DFT (r2SCAN) predicts that AsMg4P2Rb in P4/mmm (+2.4% [100] uniaxial strain) has an atomic volume of 25.5 Å³ per atom.
DFT-PBEsol gives MoNb2Ti in Cmm2 an atomic volume of 16.6 Å³ per atom.
DFT (r2SCAN) predicts that Ga3NPSb in P3m1 (at p = 2 GPa) has a lattice constant a of 3.751 angstrom, a unit-cell edge length c of 9.498 angstrom, a mass density of 5.393 g/cm³, an average nearest-neighbor distance of 2.201 angstrom, a smallest first-neighbour distance of gallium of 1.942 angstrom and a maximum distance from Ga to its first-shell neighbors of 2.519 angstrom.
TASK gives rhombohedral Ba2BiO6Sb (-2% (0001) biaxial strain) a calculated minimum direct band gap of 3.929 eV.
PET-MAD-S 1.6 (machine-learned potential) predicts that CGe2Si3Sn2 in Amm2 (remark: doubtful: the cell and its end members may not have kept one structure) has an excess enthalpy over a mechanical mixture of Amm2 Ge2Si5C and Amm2 Ge2Sn5C of -5.650 meV atom⁻¹.
DFT (r2SCAN) predicts that Al4AsSb3 in P3m1 has a ΔHf of -0.31 eV atom⁻¹.
hybrid DFT (HSE06) gives CaSn2Se3 in Immm a calculated minimum direct band gap of 1.031 eV and a mh* (harmonic average over directions) of 0.150 m0.
DFT-PBEsol predicts that AlGaSrTe4 in P4/nbm (in the BaGaAlTe4 lattice) (remark: doubtful) has an average electronic part of the relative permittivity of 8.275 and a zero-frequency electronic refractive index (directional average) of 2.877.